amorphous Ga-Zn oxide (Ga:Zn = 1:5), Zn atom (bonded to 4 O; 3.62 Å from the defect) at interstitial H (charge -1; as a hydroxyl; nearest metals Zn at 2.3 Å, Zn at 2.3 Å, Ga at 2.4 Å, Zn at 2.4 Å and Zn at 2.6 Å) by HSE06 on r2SCAN geometries (remark: such values missed their lab check; a learned potential made the glass; it may ionize in a larger cell; metals trap two of the electrons, and in HSE06 such forms are almost never as stable as charge +1) → QCC C_Q for Zn-67 23.8 MHz
Ga-Zn-O in the amorphous phase (Ga:Zn at. ratio 1:2), Zn atom (bonded to 4 O at 1.88 to 2.12 Å), quenched structure 3, no defects by r²SCAN (remark: such values missed their lab check; a learned potential made the glass) → QCC C_Q for Zn-67 29.4 MHz, electric field gradient asymmetry parameter 0.55